{"formula": "Ti3Mo", "sg": "Cmmm", "xc": "DFT (LDA)", "DOS near E_F (about ±0.2 eV) [states/eV per atom]": 1.499}
{"formula": "Rh3Pt", "sg": "I4/mmm", "xc": "r2SCAN+SOC", "DOS near E_F (about ±0.2 eV) [states/eV per atom]": 1.393, "mean magnitude of the group velocity on the Fermi surface [10⁵ m/s]": 3.893}